Computed values

Compound  Method  Lattice parameter along the a axis [Å]  observed
skutterudite CoP3  HSEsol  7.602  a = 7.707 Å (skutterudite, 298 K)
rocksalt KI  optB86b-vdW  7.014  a = 7.066 Å (fcc, 298 K)